(101)-oriented alpha-cristobalite SiO₂ with 4.9 Q3 Si-OH surface sites per nm², band of the O-H stretch of OH bonded to Si (one mode per cell) at the reacting site before the step O-SiMe3* + Sn(NMe2)4 → O-Sn(NMe2)3* + SiMe3(NMe2) (earlier: SiMe3(NMe2) binds at O-H and loses NMe2 as HNMe2), slab model with a cell area of 1.6 nm² by rev-vdW-DF2 => bond length averaged over the stretching bonds 0.974 Å